Calculated properties

Compound	Space group	System	Functional	Remark	Result
unsupported 6-cation-layer ZrO₂ (1̄11) slab cleaved from the monoclinic P21/c phase	-	adsorbate 2 H₂O on each face, 2 La on Zr site(s) and 1 O vacancy per 44 Å² surface cell, dopants in the second cation layer from a face	r²SCAN+rVV10	not checked against measurements; sensitive to the arrangement of H; the k-mesh can miss a band edge	ionisation energy (face near the dopants) 6.14 eV; ionisation energy (far face) 6.55 eV; electron affinity (face near the dopants) 2.00 eV; electron affinity (far face) 2.41 eV; calculated band gap (counting any surface states) 4.14 eV
bixbyite In2O3	Ia-3	Sn on In's site next to Zn on In's site, charge +1, spin 1/2, on the In site with 6 O at a mean 2.19 Å and the In site with 6 O at a mean 2.19 Å, about C1 symmetry, nucleus: O with 3 In at 2.17 to 2.27 Å, with the most spin	PBEsol on HSE06 geometries	a lower, rearranged state exists	isotropic ¹⁷O hyperfine coupling a -24.9 MHz; axial ¹⁷O hyperfine coupling b (A∥ = a + 2b) -81.2 MHz; quadrupole coupling eQVzz/h of ¹⁷O -7.03 MHz; net spin on the atom (in its Voronoi cell) 0.551 electrons
baddeleyite (zirconia)	-	niobium incorporated on the zirconium sublattice neighboring scandium incorporated on the zirconium sublattice, charge-state-specific ground-state geometry	DFT-HSE06	the pair may not be bound; the supercell may bias an open shell's anisotropy; not checked against measurements	slope of the formation energy with tensile biaxial strain in the (001) plane (charge -2, Fermi level at the valence band top) -97 meV/%; slope of the formation energy with tensile strain under uniaxial stress along [100] (charge -2, Fermi level at the valence band top) -82 meV/%
wurtzite GaN	P63mc	Al on Ga's site next to interstitial F, charge 0, spin 1/2, about Cs symmetry, nucleus: F with 1 Al at 1.72 Å, part of the defect, 2.1 Å from the atom with the most spin	DD-PBE0 on HSE06 geometries	this charge is never the stable one	isotropic ¹⁹F hyperfine coupling a 402 MHz; axial ¹⁹F hyperfine coupling b (A∥ = a + 2b) 158 MHz; net spin on the atom (in its Voronoi cell) 0.081 electrons
reaction 5 Ti(N(CH3)2)2Cl2(g) + 11 Si2Cl6(g) → Ti5Si3(s) + 19 SiCl4(g) + 10 CH3NCH2(g) + 5 H2(g)	-	-	CCSD(T) with measured sublimation enthalpies and rev-vdW-DF2's formation energy of the solid	-	reaction enthalpy at 298 K 12.11 eV
bare amorphous InGaZnO4	-	band of the rock of CH3 bonded to two Zn (mixed with the motion of the slab's own bonds; the lower in wavenumber of 2 such; one mode per cell) at the reacting site after the step AlMe2* → AlMe* + Me* (earlier: AlMe3 monomer dissociates at its bond to Me), 1.2 nm² cell	r²SCAN+rVV10	not checked against measurements; one small patch, and a learned potential made the glass; the product may have lower forms	infrared intensity (per cell, field normal to the surface) 4.5 km/mol
amorphous Ga₂O₃	-	Ga atom (bonded to 5 O; 3.56 Å from the defect) at an O vacancy holding one H (charge -1; as H on metal; the missing O was bonded to 3 Ga; nearest metals Ga at 1.6 Å, Ga at 1.9 Å, Ga at 2.1 Å, Ga at 3.2 Å and Ga at 3.4 Å)	DFT-r2SCAN	such values missed their lab check; a learned potential made the glass; metals trap two of the electrons	quadrupole coupling C_Q of ⁷¹Ga 9.3 MHz; field-gradient asymmetry η 0.76
gaseous SiH2(NCO)	-	name: dihydrido(isocyanato)silicon	binary-encounter-Bethe (BEB) theory on Hartree-Fock orbitals with an ωB97M-V threshold	this method missed its lab check	peak total electron-impact ionization cross section 7.76 Å²
interstitial B at the coincidence interface of NiAl(110) with O-terminated α-quartz SiO₂(0001)	-	1 solute per 1.74 nm², 15:8 surface unit cell match, twist angle 30°, SiO₂ strain 2.9% and 0.8%	DFT-PBEsol	the same calculation in r2SCAN missed its lab check; an idealized interface, with no sites tried inside the SiO2; the partner has distorted; may depend strongly on the coverage; on the faces it's nearly two separate defects; the fracture surfaces are metastable; the conductor would break within itself first; the bare oxygen-rich face may have a lower form	Rice-Wang change in the work of separation per solute atom (negative if embrittling) (solute on the NiAl fracture surface) 0.17 eV
NH-terminated TiN(111) (1 ML of NH on the sites of the next N layer)	-	adsorbed product of the step N-H* + Zr(NMe2)4 → N-Zr(NMe2)3* + HNMe2, coverage = 1.08/nm2	r²SCAN on r²SCAN+rVV10 geometries	an idealized termination; the product may have lower forms	work function with the adsorbate 3.41 eV
HfF₄(1̄11) surface	-	reaction Hf(NMe2)2* + F* + HNMe2(g) → Hf(NMe2)3* + HF(g) at a top Hf atom (originally bonded to 6 F), 1.78 nm^2 surface supercell	rev-vdW-DF2//r²SCAN+rVV10	not checked against measurements; a state may be metastable	reaction energy of the ligand's uptake 1.15 eV
otherwise Cl-covered Si(001)-2×1	-	reaction PH2C(CH3)3(g) → PH2* + C(CH3)3* (dissociative adsorption) at the two atoms of one dimer (bare Si and bare Si), 2.36 nm² cell	r²SCAN+rVV10	-	zero-point correction to the adsorption energy before reaction 0.05 eV; zero-point correction to the reaction energy (from the separated reactants to the product) 0.01 eV
SiH₃N(CH₃)₂* → SiH₂N(CH₃)₂* + H* on CsCl-type RuSi(110), Ru/Si termination, 4.1 N(CH₃)₂ per nm² precoverage	-	cell cross-section 0.97 nm^2	harmonic transition-state theory on rev-vdW-DF2	this method missed its lab check on clean surfaces' barriers; the surface itself rearranges; the layer rearranges into a higher form than its reference, and a lower one may exist; a pose with a barely broken bond is lower; an adsorbed state may be short-lived; an earlier saddle may be higher; may be too fast, as any rise to the separated fragments isn't counted	log10 of the forward rate constant in s⁻¹ (200 °C) 12.2; log10 of the forward rate constant in s⁻¹ (300 °C) 12.3; log10 of the forward rate constant in s⁻¹ (400 °C) 12.4
Ge(110) surface with each topmost Ge atom bonded to one H atom	-	etch step (*Ge)(*GeH)2GeF + HCl(g) → (*GeH)2GeClF + *GeH (HCl breaking the Ge-Ge back bond), supercell cross-section 1.36 nm²	r²SCAN+rVV10	its k-points omit Γ, so the gap may be too wide	calculated gap of the thin slab with its surface states (before the step) 2.13 eV; calculated gap of the thin slab with its surface states (at the transition state) 1.40 eV; calculated gap of the thin slab with its surface states (with the products adsorbed) 2.12 eV
the reaction CH3CH2CH3* → CH3CH2CH2* + H* on Co/Si-terminated CoSi2(110)	-	-	harmonic transition-state theory on optB88-vdW//rev-vdW-DF2	the same calculation in rev-vdW-DF2 missed its lab check on barriers	log10 of the forward rate constant in s⁻¹ (200 °C) 1.8; log10 of the forward rate constant in s⁻¹ (300 °C) 3.5; log10 of the forward rate constant in s⁻¹ (400 °C) 4.8; log10 of the backward rate constant in s⁻¹ (300 °C, per site at unit coverages) 5.3; log10 of the reaction probability per collision from the gas (300 °C) -8.0
CaF2	Fm-3m	interstitial Ag, in the lowest form on its migration path	DFT-HSE06	depends on the cell's size; not checked against measurements	relaxation volume (charge +1, Fermi level at the valence band top) 17.6 Å³; relaxation volume (charge +1, Fermi level at the conduction band bottom) 29.8 Å³
a-Sc₂O₃	-	one Ne atom, most stable site in a single supercell, center 2.08 Å from the nearest unperturbed host atom, shortest guest–host distance d(Ne–O) = 2.56 Å	r²SCAN on r²SCAN+rVV10 geometries	not checked against measurements; a learned potential made the glass; bonds of the glass change	solution energy (from the free gas, negative if bound) 0.43 eV
amorphous gallium zinc oxide with an atomic Ga:Zn ratio of 5:1	-	Ga atom (bonded to 4 O; 2.79 Å from the defect) at interstitial H (charge -1; as a hydroxyl; nearest metals Ga at 2.5 Å, Ga at 2.8 Å, Ga at 2.8 Å, Ga at 2.8 Å and Zn at 3.2 Å)	HSE06 on r²SCAN geometries	such values missed their lab check; a learned potential made the glass; metals trap two of the electrons	quadrupole coupling C_Q of ⁷¹Ga 13.1 MHz
the product complex of the gas-phase protolysis MnCp2 + PH3 → Mn(PH2)Cp + CpH	-	sextet	PBE0-D3(BJ)//ωB97X-D3(BJ)	not checked against measurements; a ground state's spin is unsure	enthalpy at 298 K relative to the separated reactants 29.9 kJ/mol
Pd2Al3	P-3m1	free-standing 1.17 nm thick (10-10) film, 10 atomic layers, both faces Al-terminated, 300 K, current along [1-210]	PBEsol on rescaled r²SCAN geometries	not checked against measurements	ballistic conductance per width 7.01 G₀/nm; ballistic conductance per cross-sectional area 0.465 ×10¹⁵ S/m²; ratio to the bulk's ballistic conductance per area 0.834; ratio to the bulk's conductivity (at the same constant relaxation time) 0.727
an N vacancy with added H near the interface of Si3N4 on the polar faces of Al0.25Ga0.75N	-	1.4 Å into the amorphous Si3N4 from interface 2, the N face, (000-1), of Al0.25Ga0.75N against Si3N4	DFT-HSE06	one site in one model; the passivant doesn't stay bonded at the defect; binding against interstitial H probably comes from the glass's unlike sites, not an attraction; its depth differs with its charge; not checked against measurements	binding energy (positive if bound) relative to interstitial H 5.7 Å into the amorphous Si3N4 (Fermi level at mid-gap of Al0.25Ga0.75N) 1.34 eV
molybdenum phosphide (MoP)	P6̄m2, #187	Be solute, chemical potentials bounded by the elemental phases or spontaneous vacancy formation, competing compounds not considered	optB86b-vdW on r²SCAN geometries	not checked against measurements	equilibrium activation energy of diffusion as an interstitial, from its most stable site (Mo-rich) 2.99 eV; equilibrium activation energy of diffusion as an interstitial, from its most stable site (P-rich) 1.90 eV
N-decorated O vacancy near the interface of amorphous Al₂O₃ on amorphous InGaZn₄O₇	-	1.0 Å into the a-InGaZn₄O₇ from interface 1	HISS	one site in one model; a nearby site is lower; a lower state of another sort isn't counted; includes a wider rearrangement of the stack; an unsure charge correction; the same calculation in HSE06 missed its lab check	transition level above valence band of amorphous InGaZn4O7 (+5/+2) 1.35 eV
amorphous InGaZnO_x (In/Ga/Zn molar ratio 2/3/1)	-	Zn atom (bonded to 4 O; to 5 O without the defect; 3.74 Å from the defect) at interstitial H (charge -1; as a hydroxyl; nearest metals In at 2.6 Å, Ga at 2.8 Å, In at 2.9 Å, Ga at 3.0 Å and In at 3.1 Å)	DFT-r2SCAN	not checked against measurements; a learned potential made the glass; metals trap two of the electrons, and in HSE06 such forms are almost never as stable as charge +1; includes a lasting rearrangement of the glass; without the cell's charged background, about 0.2 eV higher per unit of positive charge; with the core hole its sign may differ	initial-state Zn 1s binding-energy shift (relative to its element's mean in the defect-free film) -0.20 eV; initial-state Zn 1s binding-energy shift (relative to the same atom without the defect) 0.25 eV